{"formula": "NbMo7", "sg": "R-3m", "case": "neutral Nb vacancy, 32-atom cell, Mo-rich", "xc": "PET-MAD-S 1.6 (machine-learned potential)", "formation energy [eV]": 2.78}
{"formula": "Mn2CoPtNi2Al2", "sg": "P-4m2", "case": "neutral Mn-on-Co antisite, 32-atom cell, from the pure elements", "xc": "DFT-PBEsol", "remark": "doubtful", "formation energy [eV]": 0.53}
{"formula": "VCr3", "sg": "Cmcm", "case": "neutral V vacancy, 32-atom cell, V-rich", "xc": "MS-B86bl", "remark": "doubtful: it includes the strain energy of another functional's geometry", "formation energy [eV]": 4.08}
{"formula": "Pb4Cd3S5Te2", "sg": "P1", "case": "neutral Pb vacancy (site 2 of 4), 28-atom cell, from the pure elements", "xc": "MS-B86bl", "remark": "doubtful: it includes the strain energy of another functional's geometry", "formation energy [eV]": 1.32}
{"formula": "monoclinic SnSi4C", "sg": "Cm, no. 8", "case": "neutral Sn vacancy (next to 4 Si), 36-site supercell, all Δμ = 0 relative to the elemental phases", "xc": "DFT (LDA)", "remark": "doubtful: it includes the strain energy of another functional's geometry", "formation energy [eV]": 1.46}
{"formula": "Ga8P3As5", "sg": "Cm", "case": "neutral P vacancy (site 1 of 3), 32-atom cell, from the pure elements", "xc": "DFT-HSE06", "remark": "doubtful: it includes the strain energy of another functional's geometry", "formation energy [eV]": 3.46}
{"formula": "tetragonal SrRh2Zn2", "sg": "I4/mmm, no. 139", "case": "neutral Rh vacancy (4-fold site), 30-site supercell, all Δμ = 0 relative to the elemental phases", "xc": "DFT-PBEsol", "formation energy [eV]": 0.53}
{"formula": "La2Pd2Au3", "sg": "C2/m", "case": "neutral Pd vacancy, 28-atom cell, from the pure elements", "xc": "DFT-r2SCAN", "formation energy [eV]": 1.07}
{"formula": "orthorhombic Ta3MoS6Se2", "sg": "Imm2, no. 44", "case": "neutral interstitial Se, 24-site supercell, all Δμ = 0 relative to the elemental phases", "xc": "r²SCAN+D3(BJ)", "formation energy [eV]": 2.00}
{"formula": "Cs2PbCl6", "sg": "P-3", "case": "neutral O interstitial, 27-atom cell, from the pure elements", "xc": "DFT-r2SCAN", "formation energy [eV]": 0.67}
{"formula": "tetragonal FeIrO4", "sg": "I41md, no. 109", "case": "neutral Ir vacancy, 24-site supercell, all Δμ = 0 relative to the elemental phases", "xc": "mBEEF", "remark": "doubtful: it includes the strain energy of another functional's geometry", "formation energy [eV]": 4.79}
{"formula": "trigonal CdZn2Se2Te", "sg": "P3m1, no. 156", "case": "neutral Cd vacancy, 24-site supercell, all Δμ = 0 relative to the elemental phases", "xc": "DFT-PBEsol", "formation energy [eV]": 2.63}
{"formula": "orthorhombic TaMoIr2Co4", "sg": "Amm2, no. 38", "case": "neutral Ta vacancy, 32-site supercell, all Δμ = 0 relative to the elemental phases", "xc": "DFT-PBEsol", "remark": "doubtful", "formation energy [eV]": 4.61}
{"formula": "orthorhombic Au4AgCu2", "sg": "Pbam, no. 55", "case": "neutral Cu on the Au site (11-fold site), 28-site supercell, all Δμ = 0 relative to the elemental phases", "xc": "DFT-r2SCAN", "formation energy [eV]": 0.38}
{"formula": "BaSrCu2S2F2", "sg": "P4mm", "case": "neutral S vacancy (site 2 of 2), 32-atom cell, from the pure elements", "xc": "DFT-r2SCAN", "formation energy [eV]": 3.40}
{"formula": "monoclinic SnGe6Se3Te4", "sg": "Cm, no. 8", "case": "neutral Ge on the Se site (site 1 of 3), 56-site supercell, all Δμ = 0 relative to the elemental phases", "xc": "DFT-r2SCAN", "formation energy [eV]": 1.68}